Calculated properties

[SevenNet-0 (machine-learned potential)] HfZr3Al12 (space group Amm2): E_mix (ref. ZrAl₃ and HfAl₃, both Fmmm) = 0.317 meV atom⁻¹